First-principles data

CuInSe2 (I-42m)
functional: LDA+U
incompressibility: 27 GPa
experiment: CuInSe2 (chalcopyrite, I-42d): bulk modulus 48 GPa

EuCuGa2 (Cmcm, #63)
functional: PBEsol
incompressibility: 65 GPa

SrNi2F6 (P-31m, #162)
functional: SevenNet-0 (machine-learned potential)
incompressibility: 72 GPa

LaNi4Si2 (I4/mcm, #140)
functional: PBEsol
incompressibility: 164 GPa